Relaxed structures from a DFT study of an N vacancy near the interface of pseudomorphic Al0.5Ga0.5N on GaN(0001)

They can include metastable forms and reference structures, such as a clean host or a free molecule. Learned potentials proposed many of the starting structures, and made any amorphous part.

A periodic cell (Al80Ga240N319, charge +1), relaxed in HSE06:
639
Lattice="12.7344 11.0283 0 -12.7344 11.0283 0 0 0 25.6158" pbc="T T T"
N 0.001 1.839 0.728
N -4.778 4.595 0.681
N -1.59 4.596 0.727
N 1.589 4.593 0.683
N 4.776 4.596 0.727
N -6.37 7.352 0.681
N -3.183 7.353 0.726
N -0.003 7.351 0.681
N 3.185 7.353 0.726
N 6.364 7.351 0.681
N -11.142 10.111 0.728
N -7.962 10.109 0.683
N -4.775 10.111 0.726
N -1.595 10.108 0.68
N 1.593 10.11 0.725
N 4.772 10.108 0.68
N 7.96 10.111 0.726
N 11.14 10.109 0.683
N -9.554 12.865 0.684
N -6.367 12.868 0.727
N -3.187 12.865 0.681
N 0.001 12.868 0.725
N 3.181 12.865 0.68
N 6.368 12.868 0.725
N 9.548 12.865 0.682
N -4.779 15.622 0.681
N -1.591 15.625 0.726
N 1.589 15.623 0.681
N 4.776 15.625 0.725
N -3.183 18.382 0.726
N -0.003 18.38 0.682
N 3.185 18.383 0.727
Ga -3.19 3.674 1.335
Ga 3.178 3.674 1.337
Ga -4.781 6.431 1.335
Ga -1.588 6.436 1.348
Ga 1.586 6.431 1.336
Ga 4.779 6.436 1.349
Ga -6.373 9.188 1.336
Ga -3.179 9.193 1.348
Ga -0.006 9.188 1.334
Ga 3.188 9.193 1.347
Ga 6.361 9.188 1.334
Ga 9.554 9.193 1.349
Ga -7.965 11.945 1.337
Ga -1.598 11.944 1.334
Ga 4.769 11.945 1.334
Ga 11.136 11.945 1.337
Ga -4.771 11.95 1.349
Ga 1.596 11.95 1.347
Ga 7.963 11.95 1.348
Ga -6.363 14.707 1.349
Ga -3.189 14.702 1.334
Ga 0.004 14.707 1.348
Ga 3.178 14.702 1.334
Ga 6.371 14.708 1.348
Ga -4.781 17.459 1.335
Ga -1.588 17.464 1.349
Ga 1.586 17.459 1.335
Ga 4.78 17.465 1.348
Ga -0.006 20.216 1.337
Ga 0.004 3.679 1.35
Ga -9.547 9.193 1.351
Ga -11.139 11.95 1.351
N -3.186 3.676 3.296
N 0.001 3.677 3.306
N 3.181 3.675 3.299
N -4.778 6.433 3.296
N -1.591 6.434 3.304
N 1.589 6.432 3.297
N 4.776 6.434 3.305
N -9.55 9.192 3.306
N -6.37 9.19 3.297
N -3.183 9.192 3.304
N -0.003 9.189 3.295
N 3.185 9.191 3.303
N 6.365 9.189 3.296
N 9.552 9.192 3.305
N -11.141 11.949 3.307
N -7.962 11.947 3.299
N -4.775 11.949 3.304
N -1.595 11.946 3.295
N 1.593 11.948 3.303
N 4.773 11.946 3.295
N 7.96 11.949 3.304
N 11.14 11.947 3.298
N -6.366 14.706 3.305
N -3.186 14.704 3.296
N 0.001 14.706 3.303
N 3.181 14.704 3.295
N 6.368 14.706 3.304
N -4.778 17.461 3.296
N -1.59 17.463 3.304
N 1.589 17.461 3.296
N 4.776 17.463 3.304
N -0.002 20.218 3.298
Ga -0.002 1.838 3.933
Ga -4.776 4.596 3.934
Ga -1.594 4.595 3.932
Ga 1.592 4.596 3.936
Ga 4.774 4.595 3.932
Ga -6.367 7.353 3.934
Ga -3.186 7.352 3.931
Ga 0 7.353 3.934
Ga 3.182 7.352 3.931
Ga 6.368 7.353 3.934
Ga -11.144 10.109 3.933
Ga -7.959 10.11 3.936
Ga -4.777 10.109 3.931
Ga -1.592 10.11 3.934
Ga 1.59 10.109 3.93
Ga 4.776 10.11 3.934
Ga 7.957 10.109 3.931
Ga 11.143 10.11 3.935
Ga -9.551 12.867 3.937
Ga -6.368 12.866 3.932
Ga -3.183 12.867 3.934
Ga -0.001 12.866 3.93
Ga 3.184 12.867 3.933
Ga 6.365 12.866 3.931
Ga 9.551 12.867 3.935
Ga -4.775 15.624 3.934
Ga -1.593 15.623 3.93
Ga 1.592 15.624 3.934
Ga 4.774 15.623 3.931
Ga -3.185 18.38 3.931
Ga 0 18.381 3.935
Ga 3.182 18.38 3.932
N -0.001 1.838 5.895
N -4.776 4.596 5.893
N -1.593 4.595 5.893
N 1.592 4.595 5.896
N 4.774 4.595 5.894
N -6.368 7.353 5.894
N -3.185 7.352 5.892
N -0.001 7.353 5.894
N 3.182 7.353 5.892
N 6.367 7.353 5.893
N -11.144 10.11 5.895
N -7.959 10.11 5.896
N -4.776 10.109 5.892
N -1.592 10.11 5.893
N 1.591 10.109 5.891
N 4.775 10.11 5.893
N 7.958 10.11 5.891
N 11.143 10.11 5.895
N -9.551 12.867 5.898
N -6.368 12.866 5.894
N -3.184 12.867 5.893
N -0.001 12.866 5.891
N 3.183 12.867 5.892
N 6.366 12.867 5.891
N 9.551 12.867 5.894
N -4.775 15.624 5.893
N -1.592 15.624 5.891
N 1.592 15.624 5.893
N 4.774 15.624 5.891
N -3.184 18.381 5.891
N 0 18.381 5.894
N 3.183 18.381 5.893
Ga -3.185 3.677 6.524
Ga -0.002 3.677 6.525
Ga 3.183 3.677 6.526
Ga -4.776 6.434 6.524
Ga -1.593 6.434 6.524
Ga 1.591 6.435 6.524
Ga 4.774 6.435 6.523
Ga -9.552 9.19 6.525
Ga -6.367 9.19 6.524
Ga -3.184 9.19 6.524
Ga 0 9.191 6.524
Ga 3.182 9.191 6.523
Ga 6.367 9.192 6.524
Ga 9.549 9.191 6.524
Ga -11.144 11.947 6.526
Ga -7.959 11.948 6.526
Ga -4.775 11.947 6.523
Ga -1.591 11.948 6.524
Ga 1.591 11.948 6.523
Ga 4.775 11.948 6.524
Ga 7.957 11.948 6.524
Ga 11.141 11.948 6.525
Ga -6.367 14.705 6.523
Ga -3.183 14.705 6.523
Ga -0.001 14.704 6.523
Ga 3.183 14.705 6.524
Ga 6.366 14.704 6.524
Ga -4.775 17.463 6.523
Ga -1.593 17.461 6.524
Ga 1.591 17.461 6.524
Ga 4.775 17.461 6.524
Ga -0.001 20.219 6.525
N -3.184 3.677 8.484
N -0.002 3.676 8.489
N 3.183 3.677 8.49
N -4.776 6.434 8.484
N -1.593 6.434 8.486
N 1.591 6.434 8.484
N 4.775 6.435 8.486
N -9.552 9.19 8.489
N -6.367 9.19 8.484
N -3.184 9.19 8.486
N 0 9.191 8.483
N 3.183 9.191 8.485
N 6.367 9.191 8.483
N 9.55 9.191 8.486
N -11.143 11.948 8.493
N -7.959 11.948 8.49
N -4.775 11.947 8.486
N -1.591 11.947 8.483
N 1.591 11.947 8.485
N 4.775 11.948 8.483
N 7.958 11.948 8.486
N 11.142 11.948 8.487
N -6.367 14.705 8.486
N -3.183 14.705 8.483
N 0 14.704 8.485
N 3.183 14.705 8.483
N 6.366 14.705 8.486
N -4.775 17.463 8.483
N -1.592 17.462 8.486
N 1.591 17.462 8.484
N 4.774 17.462 8.486
N 0 20.219 8.487
Ga -0.004 1.839 9.117
Ga -4.776 4.596 9.114
Ga -1.596 4.596 9.117
Ga 1.59 4.599 9.111
Ga 4.777 4.598 9.112
Ga -6.367 7.352 9.114
Ga -3.186 7.352 9.117
Ga 0 7.354 9.114
Ga 3.182 7.354 9.116
Ga 6.369 7.355 9.113
Ga -11.145 10.107 9.117
Ga -7.957 10.107 9.111
Ga -4.776 10.108 9.116
Ga -1.591 10.11 9.114
Ga 1.59 10.11 9.117
Ga 4.776 10.111 9.114
Ga 7.957 10.11 9.117
Ga 11.142 10.11 9.114
Ga -9.55 12.868 9.113
Ga -6.364 12.867 9.112
Ga -3.181 12.868 9.113
Ga -0.001 12.866 9.116
Ga 3.184 12.867 9.114
Ga 6.364 12.866 9.117
Ga 9.549 12.868 9.114
Ga -4.772 15.626 9.112
Ga -1.592 15.623 9.116
Ga 1.592 15.623 9.114
Ga 4.773 15.622 9.117
Ga -3.185 18.381 9.116
Ga 0 18.38 9.114
Ga 3.182 18.378 9.117
N -0.003 1.837 11.086
N -4.775 4.597 11.074
N -1.595 4.594 11.08
N 1.592 4.598 11.075
N 4.776 4.597 11.078
N -6.366 7.354 11.074
N -3.187 7.351 11.079
N 0.001 7.353 11.074
N 3.18 7.351 11.079
N 6.37 7.355 11.072
N -11.146 10.109 11.086
N -7.957 10.109 11.075
N -4.779 10.108 11.079
N -1.59 10.111 11.073
N 1.588 10.108 11.079
N 4.777 10.111 11.073
N 7.956 10.109 11.079
N 11.144 10.111 11.075
N -9.548 12.869 11.089
N -6.366 12.867 11.078
N -3.18 12.868 11.072
N -0.003 12.865 11.078
N 3.185 12.868 11.073
N 6.363 12.866 11.079
N 9.552 12.868 11.075
N -4.771 15.626 11.072
N -1.594 15.622 11.078
N 1.594 15.625 11.073
N 4.772 15.622 11.079
N -3.186 18.38 11.078
N 0.002 18.382 11.074
N 3.18 18.38 11.08
Ga -3.189 3.676 11.714
Ga -0.003 3.681 11.701
Ga 3.183 3.689 11.69
Ga -4.779 6.432 11.714
Ga -1.592 6.436 11.703
Ga 1.588 6.437 11.713
Ga 4.779 6.441 11.7
Ga -9.549 9.187 11.701
Ga -6.367 9.186 11.713
Ga -3.181 9.191 11.703
Ga -0.003 9.19 11.714
Ga 3.184 9.194 11.703
Ga 6.364 9.191 11.714
Ga 9.55 9.191 11.703
Ga -11.147 11.946 11.691
Ga -7.948 11.942 11.69
Ga -4.767 11.948 11.7
Ga -1.592 11.946 11.714
Ga 1.593 11.949 11.703
Ga 4.772 11.947 11.714
Ga 7.957 11.949 11.703
Ga 11.134 11.945 11.712
Ga -6.36 14.709 11.697
Ga -3.183 14.703 11.713
Ga 0.002 14.705 11.703
Ga 3.181 14.702 11.714
Ga 6.367 14.705 11.704
Ga -4.777 17.462 11.713
Ga -1.591 17.462 11.702
Ga 1.589 17.458 11.713
Ga 4.777 17.461 11.703
Ga -0.007 20.214 11.712
N -3.215 3.66 13.684
N 0.031 3.693 13.661
N 3.159 3.664 13.685
N -4.808 6.418 13.684
N 1.563 6.411 13.686
N -1.562 6.45 13.66
N 4.807 6.452 13.658
N -9.521 9.211 13.661
N -6.402 9.178 13.685
N -3.154 9.208 13.659
N -0.03 9.17 13.684
N 3.214 9.207 13.659
N 6.336 9.173 13.683
N 9.581 9.209 13.659
N -7.983 11.934 13.685
N -1.622 11.929 13.683
N 4.744 11.93 13.683
N 11.114 11.931 13.686
N -11.104 11.971 13.686
N -4.744 11.966 13.658
N 1.622 11.964 13.659
N 7.989 11.966 13.659
N -6.333 14.725 13.655
N -3.213 14.687 13.682
N 0.031 14.722 13.659
N 3.153 14.687 13.683
N 6.397 14.723 13.659
N -4.805 17.445 13.682
N 1.561 17.445 13.683
N -1.562 17.48 13.659
N 4.805 17.481 13.66
N -0.03 20.204 13.686
Al -9.534 12.877 14.126
Ga -0.009 1.847 14.27
Al -4.78 4.597 14.263
Ga -1.595 4.6 14.276
Al 1.586 4.596 14.26
Ga 4.793 4.607 14.27
Al -6.37 7.353 14.263
Ga -3.183 7.354 14.276
Al -0.002 7.351 14.263
Ga 3.186 7.356 14.275
Al 6.368 7.354 14.262
Ga -11.141 10.099 14.27
Al -7.962 10.106 14.26
Ga -4.771 10.111 14.275
Al -1.592 10.108 14.263
Ga 1.593 10.111 14.276
Al 4.773 10.11 14.263
Ga 7.959 10.112 14.276
Al 11.137 10.108 14.262
Ga -6.349 12.877 14.27
Al -3.181 12.866 14.262
Ga 0.003 12.868 14.276
Al 3.181 12.866 14.263
Ga 6.367 12.869 14.276
Al 9.544 12.868 14.261
Al -4.77 15.627 14.261
Ga -1.588 15.624 14.276
Al 1.591 15.622 14.263
Ga 4.777 15.624 14.277
Ga -3.181 18.382 14.276
Al -0.002 18.376 14.261
Ga 3.185 18.378 14.276
N 0.027 1.853 16.232
N 1.575 4.545 16.158
N -4.81 4.58 16.16
N -1.559 4.608 16.235
N 4.805 4.602 16.229
N -6.406 7.345 16.16
N -0.028 7.322 16.16
N 6.333 7.329 16.159
N -3.155 7.368 16.235
N 3.212 7.364 16.234
N -11.117 10.128 16.232
N -8.011 10.121 16.158
N -4.751 10.128 16.233
N -1.625 10.087 16.16
N 1.619 10.123 16.235
N 4.741 10.089 16.16
N 7.985 10.126 16.235
N 11.108 10.091 16.16
N -3.22 12.847 16.159
N 3.149 12.848 16.16
N -6.347 12.889 16.229
N 0.027 12.882 16.235
N 6.393 12.885 16.235
N 9.514 12.85 16.159
N -4.807 15.605 16.157
N -1.564 15.639 16.234
N 1.559 15.606 16.16
N 4.803 15.644 16.235
N -3.155 18.397 16.235
N -0.033 18.36 16.158
N 3.21 18.405 16.235
Ga -3.197 3.675 16.805
Al 0.002 3.681 16.805
Ga 3.194 3.656 16.801
Ga -4.788 6.432 16.804
Al -1.588 6.435 16.8
Ga 1.588 6.425 16.806
Al 4.779 6.44 16.801
Al -9.547 9.192 16.805
Ga -6.377 9.193 16.806
Al -3.179 9.193 16.799
Ga -0.008 9.182 16.804
Al 3.187 9.193 16.799
Ga 6.355 9.185 16.804
Al 9.549 9.19 16.801
Al -11.254 11.884 16.848
Al -4.767 11.948 16.8
Ga -1.601 11.94 16.804
Al 1.596 11.949 16.799
Ga 4.763 11.942 16.804
Ga 11.106 11.936 16.808
Ga -7.972 11.968 16.801
Al 7.956 11.95 16.8
Al -6.354 14.712 16.8
Ga -3.191 14.699 16.804
Al 0.005 14.706 16.8
Ga 3.174 14.698 16.804
Al 6.37 14.709 16.8
Ga -4.784 17.457 16.804
Al -1.59 17.46 16.8
Ga 1.583 17.453 16.805
Al 4.778 17.466 16.8
Ga -0.029 20.195 16.808
N 3.151 3.645 18.749
N 0.032 3.693 18.693
N 4.808 6.448 18.691
N -1.559 6.452 18.693
N -9.521 9.211 18.693
N -3.153 9.211 18.692
N 3.216 9.207 18.693
N 9.584 9.21 18.693
N -8.003 11.936 18.749
N -11.112 11.966 18.694
N -4.747 11.968 18.691
N 1.624 11.966 18.693
N 7.992 11.967 18.693
N -6.334 14.724 18.69
N 0.033 14.724 18.693
N 6.4 14.725 18.693
N -1.559 17.482 18.693
N 4.807 17.483 18.693
N -3.217 3.658 18.762
N -4.81 6.417 18.762
N 1.56 6.408 18.76
N -6.405 9.177 18.759
N -0.033 9.169 18.762
N 6.334 9.17 18.762
N -1.626 11.928 18.762
N 4.742 11.928 18.762
N 11.11 11.929 18.762
N -3.217 14.686 18.762
N 3.151 14.686 18.763
N -4.808 17.443 18.762
N 1.558 17.444 18.763
N -0.033 20.201 18.762
Ga -0.009 1.852 19.349
Al -4.785 4.594 19.333
Ga -1.59 4.603 19.337
Al 1.581 4.591 19.332
Ga 4.789 4.601 19.335
Al -6.376 7.35 19.333
Al -0.007 7.348 19.332
Al 6.361 7.348 19.333
Ga -3.178 7.358 19.334
Ga 3.191 7.357 19.335
Ga -11.136 10.097 19.349
Al -7.969 10.104 19.332
Ga -4.768 10.115 19.335
Al -1.599 10.105 19.332
Ga 1.599 10.114 19.334
Al 4.768 10.105 19.333
Ga 7.964 10.114 19.335
Al 11.132 10.104 19.337
Al -9.559 12.863 19.34
Ga -6.356 12.876 19.335
Al -3.19 12.863 19.333
Ga 0.007 12.87 19.334
Al 3.176 12.862 19.333
Ga 6.372 12.872 19.334
Al 9.538 12.865 19.336
Al -4.779 15.621 19.334
Ga -1.584 15.627 19.335
Al 1.585 15.618 19.333
Ga 4.782 15.628 19.334
Ga -3.177 18.385 19.335
Al -0.008 18.372 19.336
Ga 3.191 18.38 19.337
N -4.812 4.576 21.224
N 1.558 4.571 21.22
N -6.405 7.335 21.223
N -0.035 7.33 21.223
N 6.33 7.33 21.224
N -7.997 10.093 21.22
N -1.628 10.088 21.223
N 4.739 10.088 21.224
N 11.106 10.089 21.226
N -9.59 12.844 21.223
N -3.222 12.846 21.223
N 3.147 12.846 21.224
N 9.515 12.846 21.225
N -4.813 15.602 21.224
N 1.555 15.604 21.224
N -0.037 18.361 21.225
N 0.029 1.855 21.297
N -1.562 4.612 21.294
N 4.802 4.61 21.29
N -3.154 7.37 21.293
N 3.213 7.368 21.293
N -11.115 10.128 21.297
N -4.748 10.127 21.293
N 1.621 10.126 21.293
N 7.988 10.126 21.294
N -6.342 12.883 21.29
N 0.028 12.884 21.293
N 6.396 12.884 21.294
N -1.563 15.641 21.294
N 4.804 15.642 21.294
N -3.155 18.398 21.294
N 3.212 18.4 21.294
Ga -3.196 3.671 21.866
Al 0.004 3.681 21.869
Ga 3.172 3.67 21.869
Ga -4.787 6.428 21.864
Al -1.588 6.437 21.866
Ga 1.581 6.427 21.865
Al 4.779 6.436 21.866
Al -9.545 9.193 21.869
Ga -6.379 9.185 21.865
Al -3.179 9.193 21.865
Ga -0.011 9.184 21.864
Al 3.187 9.193 21.865
Ga 6.355 9.184 21.864
Al 9.553 9.193 21.867
Al -11.14 11.95 21.873
Ga -7.971 11.941 21.869
Al -4.771 11.95 21.866
Ga -1.603 11.941 21.864
Ga 4.763 11.941 21.864
Ga 11.127 11.94 21.87
Al 1.596 11.95 21.865
Al 7.961 11.95 21.866
Al -6.363 14.707 21.867
Ga -3.195 14.698 21.865
Al 0.004 14.707 21.866
Ga 3.172 14.698 21.864
Al 6.371 14.708 21.866
Ga -4.787 17.455 21.865
Al -1.589 17.464 21.867
Ga 1.58 17.455 21.866
Al 4.78 17.465 21.866
Ga -0.015 20.21 21.87
N -3.218 3.657 23.822
N 0.035 3.696 23.76
N 3.148 3.656 23.822
N -4.811 6.415 23.821
N 1.557 6.412 23.821
N -1.558 6.453 23.759
N 4.809 6.452 23.759
N -9.517 9.212 23.76
N -6.404 9.172 23.821
N -3.15 9.211 23.759
N -0.035 9.17 23.821
N 3.218 9.209 23.759
N 6.332 9.17 23.822
N 9.585 9.211 23.76
N -7.995 11.928 23.822
N -1.627 11.928 23.821
N 4.741 11.927 23.821
N 11.108 11.928 23.824
N -11.108 11.968 23.762
N -4.743 11.968 23.759
N 1.626 11.967 23.759
N 7.994 11.968 23.76
N -6.334 14.724 23.759
N -3.219 14.685 23.822
N 0.034 14.725 23.759
N 3.149 14.685 23.821
N 6.401 14.725 23.759
N -4.81 17.442 23.822
N 1.557 17.443 23.822
N -1.557 17.482 23.76
N 4.809 17.483 23.759
N -0.035 20.2 23.824
Ga 0.004 1.842 24.394
Al -4.781 4.594 24.399
Ga -1.588 4.599 24.391
Al 1.587 4.593 24.401
Ga 4.78 4.598 24.392
Al -0.005 7.35 24.399
Al 6.363 7.35 24.399
Al -6.372 7.351 24.399
Ga -3.18 7.356 24.39
Ga 3.188 7.355 24.39
Ga -11.138 10.112 24.394
Al -7.964 10.107 24.401
Ga -4.771 10.113 24.39
Al -1.597 10.107 24.398
Ga 1.596 10.112 24.389
Al 4.771 10.107 24.398
Ga 7.963 10.113 24.391
Al 11.137 10.107 24.401
Al -9.556 12.864 24.403
Ga -6.362 12.87 24.392
Al -3.188 12.864 24.398
Ga 0.004 12.869 24.389
Al 3.179 12.864 24.398
Ga 6.371 12.87 24.39
Al 9.545 12.865 24.4
Al -4.78 15.621 24.399
Ga -1.587 15.626 24.39
Al 1.587 15.621 24.399
Ga 4.78 15.627 24.39
Ga -3.179 18.384 24.391
Al -0.005 18.378 24.4
Ga 3.188 18.383 24.392
